First-principles data

Task: estimate the RPBE at r2SCAN's lattice result for the (Ni_{i} + N_{Si}) complex in Si-I (q = +1, point group Cs) (remark: the structure may be metastable in r2SCAN; further local modes may be missing).
Answer: average N–Si bond length (3 bonds of the defect N, 64-site supercell, single k-point) 1.929 Å